Simulation summary

formula, method, remark, reaction energy (each species adsorbed separately) [eV]
elementary step *Cp → *cyclo[CCHCHCHCH] + *H on the Si/Ti termination of Ti5Si3(0001), optB88-vdW//rev-vdW-DF2, not checked against measurements; the program warned about an electronic state, -0.83